{"formula": "trigonal GaCuS2", "sg": "P3m1, no. 156", "xc": "LAK", "electron effective mass m* [m₀]": 0.27, "experimental value": "GaCuS2 (I-42d): electron mass = 0.13 m_e (phase-shift-difference)"}
{"formula": "antifluorite Rb2S", "sg": "Fm-3m", "case": "-0.8% biaxial strain in the (001) plane", "xc": "PBE+D3(BJ)", "electron effective mass m* [m₀]": 0.34}
{"formula": "monoclinic GaAl2PN2", "sg": "Cm, no. 8", "xc": "PBE", "electron effective mass m* [m₀]": 0.32}
{"formula": "cadmoselite (cadmium selenide)", "case": "at 4 GPa", "xc": "PBEsol", "electron effective mass m* [m₀]": 0.06, "experimental value": "CdSe (P63mc) at ambient pressure: electron mass = 0.13 m_e (mean value)"}
{"formula": "trigonal BeZnS2", "sg": "P3m1, no. 156", "case": "+2% uniaxial strain along [0001], other dimensions held", "xc": "PBEsol", "electron effective mass m* [m₀]": 0.50}
{"formula": "cubic ordered Mg0.75Zn0.25O", "sg": "Pm-3m, no. 221", "case": "-3% biaxial strain in the (001) plane, other dimensions held", "xc": "r2SCAN", "electron effective mass m* [m₀]": 0.32}
{"formula": "PbF2", "sg": "Fm-3m", "xc": "PBE", "electron effective mass m* [m₀]": 0.68}
{"formula": "In2AlN3", "sg": "I-4m2", "xc": "PBEsol+D3", "electron effective mass m* [m₀]": 0.09}